Calculations on Ag2GaBSe4 (I-4) with r2SCAN meta-GGA yield a calculated least direct gap of 1.37 eV.
With r2SCAN meta-GGA, we obtain for CeGa2H2 (P-3m1) a shear modulus of 63 GPa and a Young's modulus of 147 GPa.